First-principles data

According to DFT (r2SCAN), the C-P pair (C_i–P_Si) in 4H-silicon carbide (minimum-energy configuration at every charge state) (remark: the spin is unsure; not checked against measurements) has a lowest principal value of the elastic dipole tensor for q = +1, EF = E_VBM (positive = expansive) of 8.4 eV, a middle principal elastic dipole moment at charge +1, Fermi level at VBM (sign convention: positive expands the crystal) of 8.9 eV and a largest principal value of the elastic dipole tensor in charge state +1 with the Fermi level at the VBM (positive for lattice expansion) of 28.8 eV.